Calculated properties

[HSE06+SOC] BiSe2 (No. 12): thermoelectric power of the undoped crystal at 600 K with density-of-states scattering = -378 μV/K, thermoelectric power of the undoped crystal at 900 K with density-of-states scattering = -210 μV/K
[r2SCAN] Gd7O12 (No. 148), 300 K (remark: metallic, and in good metals electrons carry most of the heat; the lattice part leaves out scattering by electrons, so may be too high): a-axis lattice thermal conductivity = 3.2 W/mK, lattice thermal conductivity along the b axis = 3.2 W/mK, κ_ph ∥ c = 3.3 W/mK